Calculated properties

Compound, System, Theory, Remark, Mean effective co-ordination number of tin, Mean tin bond length ⟨d⟩ [Å], Mean net atomic charge of Sn from Bader analysis [e], Mean number of cations bound to N, Mean nitrogen bond length ⟨d⟩ [Å], Mean net atomic charge of N from Bader analysis [e]
isolated slab of 6 cation layers cut parallel to the (100) plane of β-Ga2O3 (space group C2/m), "indexed on a 12.2 × 3.0 × 5.8 Å cell, 2×1 cell, bare, doped with 1 Sn for Ga and 1 N for O per 35 Å² cell, dopants in the outermost cation layer", r2SCAN+rVV10, not checked against measurements, 4.9, 2.050, 2.37, 3, 1.930, -1.51